DFT results

When the cesium silver iridium chloride Cs2AgIrCl6 (space group Fm-3m) is calculated with vdW-DF3-opt2, the formation enthalpy is -1.30 eV atom⁻¹. When Mg3Hf2ZrIr3Al3 (space group Imm2) is calculated with PET-OMAD-S (machine-learned potential), the formation enthalpy is -0.57 eV atom⁻¹. We ran SevenNet-0+D3(BJ) (machine-learned potential) on Ba3AlO4F (space group I4/mcm) and found that its formation enthalpy is -3.10 eV atom⁻¹. We ran DFT (PBEsol) on InAl2GaAsP3 (space group Pm) and found that its formation enthalpy is -0.39 eV atom⁻¹. We ran DFT (LDA) on the lithium indium bismuth sulfide LiIn2BiS2 (space group I-4m2) (remark: doubtful: it includes the strain energy of another functional's geometry) and found that its formation enthalpy is -0.56 eV atom⁻¹. We ran LAK on the Ti-Ta-Ni-Au compound TiTaNiAu (space group P4mm) and found that its formation enthalpy is -0.28 eV atom⁻¹. We ran PBEsol+D3(BJ) on ordered InAs0.5Sb0.5 (space group I-42d) (remark: doubtful: it includes the strain energy of another functional's geometry) and found that its formation enthalpy is -0.05 eV atom⁻¹. We ran PET-MAD-S 1.6+D3(BJ) (machine-learned potential) on AuCu2PSe4 (space group I-42m) and found that its formation enthalpy is -0.11 eV atom⁻¹. We ran DFT (PBEsol) on the Au-Cu-In compound Au4CuIn (space group C2/m) and found that its formation enthalpy is -0.07 eV atom⁻¹. When the Ti-Nb-Ir compound Ti2NbIr (space group Ama2) is calculated with hybrid DFT (HSE06), the formation enthalpy is -0.62 eV atom⁻¹. When the Ta-Cu-Al compound Ta2CuAl (space group I4/mmm) is calculated with SevenNet-l3i5 (machine-learned potential), the formation enthalpy is -0.10 eV atom⁻¹. When Nb4VCN4 (space group P-6m2) is calculated with hybrid DFT (HSE06), the formation enthalpy is -1.04 eV atom⁻¹. We ran hybrid DFT (HSE06) on PbSnTeSe (space group P21/m) and found that its formation enthalpy is -0.43 eV atom⁻¹. When the lithium barium zirconium selenide Li2Ba2ZrSe5 (space group C2/m) is calculated with DFT (LDA) (remark: doubtful: it includes the strain energy of another functional's geometry), the formation enthalpy is -1.63 eV atom⁻¹. We ran r2SCAN+SOC on the La-Y-Cd compound La2YCd (space group P4/mmm) and found that its formation enthalpy is -0.13 eV atom⁻¹. When the Mn-Sn-Ni compound MnSnNi10 (space group C2/m) is calculated with DFT (r2SCAN), the formation enthalpy is -0.07 eV atom⁻¹. We ran hybrid DFT (HSE06) on the Sr-Rh-Zn compound SrRhZn (space group P-6m2) and found that its formation enthalpy is -0.38 eV atom⁻¹. We ran DFT (r2SCAN) on the aluminum gallium indium nitride Al3GaInN5 (space group Imm2) and found that its formation enthalpy is -0.75 eV atom⁻¹. We ran hybrid DFT (HSE06) on AlInS3 (space group Cc) and found that its formation enthalpy is -0.93 eV atom⁻¹. We ran DFT (PBEsol) on the Sc-Au-Ag compound ScAuAg2 (space group I4/mmm) and found that its formation enthalpy is -0.41 eV atom⁻¹. When the Cu-Au-Sn compound CuAuSn (space group I4/mmm) is calculated with LAK (remark: doubtful: it includes the strain energy of another functional's geometry), the formation enthalpy is 0.04 eV atom⁻¹. When the Rh-Ni-Sn compound RhNi2Sn (space group P4/mmm) is calculated with DFT (PBEsol), the formation enthalpy is -0.23 eV atom⁻¹. We ran DFT (r2SCAN) on SnGe4C7 (space group P3m1) and found that its formation enthalpy is 0.81 eV atom⁻¹. We ran DFT (r2SCAN) on the V-W-Ir-Ni compound VWIrNi (space group Pmmm) and found that its formation enthalpy is -0.27 eV atom⁻¹. We ran r2SCAN+D3(BJ) on the Ti-Rh-Al-Sn compound Ti3RhAl3Sn2 (space group P-62m) and found that its formation enthalpy is -0.42 eV atom⁻¹. We ran DFT (r2SCAN) on the Sc-Ir-Rh compound ScIrRh6 (space group Fm-3m) and found that its formation enthalpy is -0.39 eV atom⁻¹. When the Ca-Cd-Ru-Zn compound CaCd3Ru2Zn6 (space group R3m) is calculated with DFT (PBEsol), the formation enthalpy is -0.11 eV atom⁻¹. We ran PET-OMat-S (machine-learned potential) on antiperovskite Co3InN and found that its formation enthalpy is -0.07 eV atom⁻¹. We ran DFT (r2SCAN) on the strontium zinc gallium silicide SrZn2GaSi (space group I4mm) and found that its formation enthalpy is -0.40 eV atom⁻¹. When KRbSiF2Cl4 (space group Cm) is calculated with DFT (PBEsol), the formation enthalpy is -2.13 eV atom⁻¹. We ran hybrid DFT (HSE06) on the Hf-Zr-Ag compound HfZr4Ag (space group P4/mmm) (remark: doubtful: it includes the strain energy of another functional's geometry) and found that its formation enthalpy is 0.01 eV atom⁻¹. We ran mBEEF on the indium tin telluride InSn2Te3 (space group P-3m1) and found that its formation enthalpy is -0.24 eV atom⁻¹.